Computed values

Calculations on an O atom (bonded to 2 In and 1 Zn; 2.88 Å from the defect) at interstitial H (charge -1; as H on metal; nearest metals Zn at 1.7 Å, Zn at 1.7 Å, Zn at 2.6 Å, Zn at 2.8 Å and Zn at 3.3 Å) in amorphous-phase InGaZnO₄ with LAK on r²SCAN geometries (remark: such values missed their lab check; a learned potential made the glass; usually not the lowest form at this charge; includes a lasting rearrangement of the glass) yield a nuclear quadrupole coupling constant C_Q of ¹⁷O of 5.02 MHz.